Computed values

RPBE-D3//r²SCAN+rVV10 run on H2O adsorbed on bare Ge(111), with adatoms and rest atoms (2×2), coverage 0.60 per nm², intact (remark: the same calculation in r2SCAN+rVV10 missed its lab check) finished: adsorption energy (negative if bound) = -0.21 eV
HSE06-D3//r²SCAN+rVV10 run on AsH3 adsorbed on H-terminated Si(100)-(2×1) with one H per dimer atom, coverage 0.85 per nm², intact (remark: not checked against measurements) finished: adsorption energy (negative if bound) = -0.30 eV
r²SCAN+rVV10 run on NF3 adsorbed on the α-cristobalite SiO2 (101) surface with 2.4 OSiMe3 nm⁻² and 2.4 OH nm⁻², coverage 0.61 per nm², intact (remark: not checked against measurements; one of several forms of this termination; at best metastable, as a reacted form is lower in r2SCAN+rVV10) finished: adsorption energy (negative if bound) = -0.31 eV
vdW-DF2 run on ZnEt2 adsorbed on Ru(0001), with a quarter layer of O in hcp hollows (2×2), coverage 0.57 per nm², intact (remark: not checked against measurements; at best metastable, as a reacted form is lower in r2SCAN+rVV10) finished: adsorption energy (negative if bound) = -0.81 eV
r²SCAN+rVV10 run on RuO4 adsorbed on amorphous HfO2 with 6.7 OH per nm², coverage 0.84 per nm², intact (remark: not checked against measurements; the gap nearly closes, so it's sensitive to the cell and method; one small patch, and a learned potential made the glass) finished: adsorption energy (negative if bound) = -0.91 eV
rev-vdW-DF2 run on MoCl4 on Cl/Mo(110) at an Cl precoverage of 5.3 atoms/nm², 1.12 nm² cell (remark: this method missed its lab check on clean surfaces; the layer rearranges into a higher form than its reference, and a lower one may exist; it may split as it lands) finished: adsorption energy (negative if bound) = -4.21 eV
rev-vdW-DF2//r²SCAN+rVV10 run on NH2 adsorbed on bare amorphous InGaZnO4, coverage 0.86 per nm², intact (remark: not checked against measurements; the gap nearly closes, so it's sensitive to the cell and method; one small patch, and a learned potential made the glass) finished: adsorption energy (negative if bound) = -1.60 eV
HSE06-D3//r²SCAN+rVV10 run on 1,2,4-triazole adsorbed on β-Si3N4(0001) with 6.0 F and 6.0 NH per nm², coverage 0.67 per nm², intact (remark: not checked against measurements) finished: adsorption energy (negative if bound) = -0.56 eV